Calculated properties

A two-dimensional crystal of orthorhombic stannous oxide (space group Pmn2₁) (layer count 1) was studied in HSE06@PBE, where its computed smallest direct gap equals 3.611 eV. Measurements on bulk SnO (P4/nmm) find a smallest direct gap of 2.27 eV.

the tetragonal TiPdZn₂ (110) surface (space group P4/mmm) (6.4 Å thick film) was studied in DFT-PBEsol, where its density of states within about 0.2 eV of the Fermi level equals 0.817 states/eV per atom.